Computed values

r2SCAN predicts that La2Pd4Ga3Al3 (P6/mmm, #191) (+2% biaxial strain in the (10-10) plane) has a mean density of states in a window of roughly ±0.4 eV centred on EF of 0.404 states/eV per atom.